PBEsol on HSE06 geometries run on 4H-SiC [P63mc], Al on Si's site next to Be on Si's site, 4H polytype, charge -1, spin 1, on the hexagonal site of Si and the hexagonal site of Si, about C1 symmetry, nucleus: Si with 4 C at 1.86 to 1.90 Å, 1.86 Å from the atom with the most spin (remark: the ground state is unsure; the isotropic part lacks core polarization) finished: A_iso(²⁹Si) = 7.61 MHz, ²⁹Si dipolar hyperfine coupling T (A∥ = a_iso + 2T) = -0.52 MHz